Simulation summary

At the SCAN level, a sheet of ZrS2 (two layers, turned 180°, S over S) shows a calculated band gap of 1.31 eV.